Calculated properties

| formula | case | theory | Zr mean bond length (domain interior) [angstrom] | mean bond length dav of Zr in the domain-wall layer [angstrom] | mean bond length of Zr at the moving wall's transition state [angstrom] |
|---|---|---|---|---|---|
| 180° wall with an (100) wall plane in the polar o-phase (Pca2_1) of ZrO₂ | with the tetragonal pattern reversed and the polar layers in register, strained across the polar axis by -3% along a and 0% along b | r2SCAN+rVV10 | 2.146 | 2.157 | 2.147 |